Simulation summary

A surface Mo atom (bonded to 10 Mo, and to 2 C and Ru of the adsorbate; 0.1 Å below the adsorbate-free surface's top heavy atom) beside the adsorbed product of the step Ru(dmbd)(CO)3 → Ru(dmbd)(CO)2* + CO* (dmbd = 2,3-dimethylbutadiene) on bare Mo(110) (coverage 0.89 per nm²) was studied in RPBE ΔSCF on r²SCAN+rVV10 geometries (remark: its lab check passed, but had no case like this; the product may have lower forms), where its Mo 3d5/2 core-level binding energy (CLBE, Fermi-level reference, aligned to one measured peak) equals 227.47 eV and its Mo 3d5/2 binding energy shift relative to the substrate peak equals -0.43 eV.